We ran LAK on r2SCAN geometries on an O atom (bonded to 1 In, 2 Ga and 1 Zn; 3.81 Å from the defect) at an O vacancy (charge +2; the missing O was bonded to 1 In and 2 Ga; nearest metals Ga at 2.1 Å, In at 2.2 Å, Ga at 2.4 Å, Zn at 3.0 Å and Ga at 3.0 Å) in amorphous InGaZnO4 cooled from the melt at 270 K/ps (remark: such values missed their lab check; a learned potential made the glass; includes a lasting rearrangement of the glass) and found that its quadrupole coupling C_Q of ¹⁷O is -1.82 MHz.
We ran r2SCAN on an O atom (bonded to 1 Ga and 3 Zn at 1.88 to 2.10 Å) in a-InGaZnO (In:Ga:Zn = 1:3:2) (quenched sample no. 5, free of defects) (remark: such values missed their lab check; a learned potential made the glass) and found that its quadrupole coupling C_Q of ¹⁷O is 2.79 MHz and its field-gradient asymmetry η is 0.29.
When an O atom (bonded to 3 In and 1 Zn; 3.80 Å from the defect) at interstitial H (charge +1; as a hydroxyl; nearest metals In at 2.3 Å, Zn at 2.5 Å, In at 2.6 Å, In at 2.6 Å and In at 2.9 Å) in amorphous InZnO_x (In/Zn = 1/1) is calculated with HSE06 on r2SCAN geometries (remark: such values missed their lab check; a learned potential made the glass), the quadrupole coupling C_Q of ¹⁷O is 2.62 MHz.
When an O atom (bonded to 3 In at 2.04 to 2.14 Å) in a-InGaZnO (In:Ga:Zn = 2:2:1) (quenched sample no. 8, free of defects) is calculated with LAK on r2SCAN geometries (remark: such values missed their lab check; a learned potential made the glass), the quadrupole coupling C_Q of ¹⁷O is 4.57 MHz.
When an O atom (bonded to 1 In, 1 Ga and 2 Zn; 3.01 Å from the defect) at an O vacancy (charge 0; the missing O was bonded to 1 In, 1 Ga and 1 Zn; nearest metals Ga at 1.4 Å, In at 1.8 Å, Zn at 2.5 Å, In at 3.5 Å and In at 3.5 Å) in a-InGaZnO (In:Ga:Zn = 1:1:4) is calculated with r2SCAN (remark: such values missed their lab check; a learned potential made the glass), the quadrupole coupling C_Q of ¹⁷O is 2.03 MHz and the field-gradient asymmetry η is 0.25.
When an O atom (bonded to 1 In and 2 Ga at 1.89 to 2.03 Å) in amorphous InGaO_x (In/Ga = 1/1) (quenched sample no. 3, free of defects) is calculated with LAK on r2SCAN geometries (remark: such values missed their lab check; a learned potential made the glass), the quadrupole coupling C_Q of ¹⁷O is 5.89 MHz.
When an O atom (bonded to 3 In; 3.98 Å from the defect) at an O vacancy holding one H (charge +1; as H on metal; the missing O was bonded to 1 In, 1 Ga and 1 Zn; nearest metals Ga at 1.7 Å, Zn at 2.1 Å, In at 2.1 Å, In at 3.6 Å and In at 3.8 Å) in a-InGaZnO (In:Ga:Zn = 2:1:1) is calculated with HSE06 on r2SCAN geometries (remark: such values missed their lab check; a learned potential made the glass), the quadrupole coupling C_Q of ¹⁷O is 5.93 MHz.
When an O atom (bonded to 4 Zn; 3.45 Å from the defect) at interstitial H (charge -1; as a hydroxyl; nearest metals Zn at 2.3 Å, In at 2.6 Å, In at 2.8 Å, Zn at 2.9 Å and In at 2.9 Å) in a-InGaZnO (In:Ga:Zn = 5:1:6) is calculated with LAK on r2SCAN geometries (remark: such values missed their lab check; a learned potential made the glass; it may ionize in a larger cell; metals trap two of the electrons, and in HSE06 such forms are almost never as stable as charge +1), the quadrupole coupling C_Q of ¹⁷O is 2.87 MHz.